Fe2Ge3 in P-4c2; MS2; magnetization M 0.00 μB per atom
HgCr2Se4 in Fd-3m; revPBE; magnetization M 0.86 μB per atom; vs experiment: saturation moment per atom = 0.771 μB (spinel, 4 K)
Heusler Mn2VGa in Fm-3m; revPBE+D3; magnetization M 0.49 μB per atom; vs experiment: saturation moment per atom = 0.415 μB (L2_1)
monoclinic CuMnO2; GGA-PBE (remark: in its own antiferromagnetic order); magnetization M 0.00 μB per atom
cobalt(II) bromide (CoBr2) in P-3m1; MS2 (remark: in its own antiferromagnetic order); magnetization M 0.00 μB per atom
HoIr in Pm-3m; r²SCAN0 (remark: in its own antiferromagnetic order; 4f moments left out); magnetization M 0.00 μB per atom
EuGa2Se4 in Fddd; r²SCAN+rVV10; magnetization M 0.00 μB per atom
alpha-NiS in P63/mmc; PBE0 (remark: in its own antiferromagnetic order); magnetization M 0.00 μB per atom
hcp cobalt; AM05; magnetization M 1.58 μB per atom; vs experiment: saturation moment per atom = 1.7 μB (0 K)
CeB4 in P4/mbm; vdW-DF-cx; magnetization M 0.00 μB per atom
NaYbP2S6 in P-1; revPBE; magnetization M 0.10 μB per atom
gillespite (BaFeSi4O10); revTPSS; magnetization M 0.25 μB per atom